DFT results

HSE gives PbBeZnSe3 (P3m1) a calculated direct band gap of 1.537 eV.
GGA-PBEsol predicts that orthorhombic AgCNS (+2% uniaxial strain along [001]) has a calculated direct band gap of 2.177 eV.